Q: What does r2SCAN meta-GGA give for GeMoSi5W2 in Cm (under biaxial strain of +1% in the (100) plane)?
A: The lattice parameter a is 12.02 angstrom, the lattice parameter b is 4.615 angstrom, the c-axis lattice parameter is 4.595 angstrom, the theoretical density is 8.971 g/cc, the nearest-neighbor distance averaged over all atoms is 2.591 angstrom and the shortest Mo nearest-neighbour distance is 2.583 angstrom.

Q: What does r2SCAN meta-GGA give for In2Ga2P3As in R3m?
A: The lattice parameter a is 4.046 angstrom, the c-axis lattice parameter is 39.94 angstrom, the theoretical density is 4.724 g/cc and the nearest-neighbor distance averaged over all atoms is 2.453 angstrom.

Q: What does r2SCAN meta-GGA give for Au2TlY in Fm-3m (under 0.5 GPa pressure)?
A: The lattice parameter a is 7.030 angstrom, the theoretical density is 13.14 g/cc, the nearest-neighbor distance averaged over all atoms is 3.044 angstrom, the shortest Tl nearest-neighbour distance is 3.044 angstrom, the first-shell Tl bond distance (max.) is 3.044 angstrom and the (V − V0)/V0 is -0.598 %.

Task: estimate the DFT (PBE) result for Cr2Fe2TiZr in Amm2 (under biaxial strain of -2% in the (010) plane).
Answer: lattice parameter a 7.980 angstrom, lattice parameter b 4.997 angstrom, c-axis lattice parameter 8.126 angstrom, theoretical density 7.271 g/cc, nearest-neighbor distance averaged over all atoms 2.479 angstrom and shortest Cr nearest-neighbour distance 2.309 angstrom

Q: What does DFT (PBE) give for TaZn2 in Fd-3m (ε_[111] = +0.5%, uniaxial)?
A: The lattice parameter a is 7.104 angstrom, the theoretical density is 11.55 g/cc, the nearest-neighbor distance averaged over all atoms is 2.652 angstrom, the shortest Zn nearest-neighbour distance is 2.506 angstrom, the first-shell Zn bond distance (max.) is 2.517 angstrom and the mean transverse strain ε_trans is -0.123 %.

Q: What does r2SCAN meta-GGA give for IrRh in Pmmm (ε_[001] = -1%, uniaxial)?
A: The lattice parameter a is 2.710 angstrom, the lattice parameter b is 3.845 angstrom, the c-axis lattice parameter is 8.034 angstrom, the theoretical density is 17.56 g/cc, the nearest-neighbor distance averaged over all atoms is 2.670 angstrom and the shortest Rh nearest-neighbour distance is 2.668 angstrom.

Task: estimate the DFT (PBEsol) result for AlGeIn in P6_3/mmc (under 6 GPa pressure).
Answer: lattice parameter a 4.583 angstrom, c-axis lattice parameter 6.202 angstrom, theoretical density 6.313 g/cc, nearest-neighbor distance averaged over all atoms 2.786 angstrom, shortest Ge nearest-neighbour distance 2.646 angstrom and first-shell Ge bond distance (max.) 2.646 angstrom

Task: estimate the r2SCAN meta-GGA result for Al5N6Y in P-3m1 (under 8 GPa pressure).
Answer: lattice parameter a 2.932 angstrom, c-axis lattice parameter 14.43 angstrom, theoretical density 4.757 g/cc, nearest-neighbor distance averaged over all atoms 2.055 angstrom, shortest N nearest-neighbour distance 2.020 angstrom and first-shell N bond distance (max.) 2.278 angstrom